DFT results

formula, space group, system, theory, remark, conduction-band effective mass [m0]
Sc3In2GaN6, C2/m, -, PBEsol, doubtful, 0.06
ordered InTe₀.₅Se₀.₅, C2/m, -, rev-vdW-DF2, -, 0.13
potassium zinc cadmium oxide K₄Zn₃CdO₆, P1, -, PBE+D3(BJ), -, 0.24
AuI (gold(I) iodide), P4₂/ncm, "2D sheet, 3 layers", r2SCAN+rVV10, -, 0.65
BiSbSeTe₂, P2/m, -, r2SCAN+D3(BJ), -, 0.10
magnesium indium aluminum oxide MgInAlO₄, R3m, -, PBE, -, 0.31
SnPtS4, C2/m, "sheet, 2 layers", LDA, -, 0.48
Y2ScGaAl2N6, C2, -, PBEsol, -, 0.36
Mg₆TeSeO₁₂, R3̄, -, rSCAN, -, 0.54
Bi2Te3, R-3m, "sheet, 1 layer", LDA, -, 0.09
Ti₄N₄Cl₃Br, Fmm2, -, r2SCAN+D3(BJ), doubtful, 0.42
cadmium indium aluminum oxide CdInAlO₄, R3m, -, WC, -, 0.20
Cd₃Zn₃Se₃Te₂S, Cm, -, PBEsol, -, 0.08
sodium lithium manganese chloride Na₄Li₂MnCl₈, I4/mmm, -, PBE, doubtful, 7.90
calcium magnesium telluride CaMgTe₄, P2₁/c, -, PBEsol, doubtful, 0.86
ordered Mg₀.₅Zn₀.₅Se, P6₃mc, -, vdW-DF-cx, -, 0.13
WTeS, C2/m, "2D sheet, 2 layers", rev-vdW-DF2, -, 0.55
YNbO₄ (yttrium niobate), P2/c, -, PBE, -, 1.98
titanium ruthenium oxide TiRuO₃, R3c, -, rev-vdW-DF2+U, -, 1.82
ordered AlAs₀.₇₅P₀.₂₅, P4̄3m, -, r2SCAN+D3(BJ), -, 0.30
K2Ag2TiTe4, P42/mcm, -, LDA, doubtful, 1.35
Sn₂Si₂SO₇, Cm, -, PBE, -, 0.32
SnGeSeTe, Pm, "2D sheet, 1 layer", rev-vdW-DF2, -, 1.46
YSiGeTaO₈, I4̄, -, vdW-DF-C09, -, 1.85
Sb4S3Se3, Pmn21, -, r2SCAN+D3(BJ), -, 0.39
BiAsSe2Te, R3m, -, LDA, -, 0.11
potassium lithium bismuth oxide KLiBi₂O₆, R32, -, PBEsol, doubtful: the gap is so narrow that the bands may be inverted, 1.04
yttrium scandium aluminum nitride YSc₂AlN₄, C2/m, -, PBEsol, doubtful: the gap is so narrow that the bands may be inverted, 0.28
SnSSe, Pm, "sheet, 1 layer", PBE+D3, doubtful, 0.34
KNaBi₈O₁₂I₂, Immm, -, PBEsol, -, 0.33
ordered Sc₀.₈In₀.₂N, Immm, -, rev-vdW-DF2, -, 0.31
ordered CuI₀.₂₅Cl₀.₇₅, P4̄3m, -, SCAN, -, 0.25